Simulation summary

At the HLE17 level, Al$_{3}$NiFe$_{2}$ (space group #123) shows an electronic DOS in a window of about ±0.2 eV centered on the Fermi energy of 0.719 states/eV per atom, a DOS spin polarization near E$_{F}$ of -51.87 % and a highest spin moment of any atom of 1.972 μB.

At the HISS level, PdFeS$_{2}$ (space group #187) (pressure: 16 GPa) shows an electronic DOS in a window of about ±0.2 eV centered on the Fermi energy of 0.232 states/eV per atom.

According to DFT-PBEsol, Mg2Y3Tl (space group P-3m1) has an electronic DOS in a window of about ±0.2 eV centered on the Fermi energy of 0.939 states/eV per atom, a modulus of rigidity (Hill average) of 28.12 GPa, a Young's modulus (Voigt–Reuss–Hill average) of 71.38 GPa, a C11 of 106.2 GPa, a C12 of 32.33 GPa and a C13 of 17.84 GPa.

At the DFT (LDA) level, La$_{3}$B$_{2}$C$_{2}$N$_{2}$ (space group #12) shows an electronic DOS in a window of about ±0.2 eV centered on the Fermi energy of 0.228 states/eV per atom.

At the MVS level, CrCa$_{2}$I$_{6}$ (space group #162) (pressure: 1 GPa) shows an electronic DOS in a window of about ±0.2 eV centered on the Fermi energy of 0.539 states/eV per atom, a DOS spin polarization near E$_{F}$ of 100 % and a highest spin moment of any atom of 3.885 μB.

According to DFT-PBEsol, Mg$_{5}$La$_{2}$Si$_{3}$ (space group #99) has an electronic DOS in a window of about ±0.2 eV centered on the Fermi energy of 0.417 states/eV per atom.

According to MGGAC, Ni2CoGe (space group F-43m) has an electronic DOS in a window of about ±0.2 eV centered on the Fermi energy of 1.028 states/eV per atom and an average Fermi velocity of 2.038 10⁵ m/s.

At the DFT-HSE06 level, Ta$_{8}$Ge (space group #139) (lattice fixed to that of Ta$_{8}$In) shows an electronic DOS in a window of about ±0.2 eV centered on the Fermi energy of 0.734 states/eV per atom.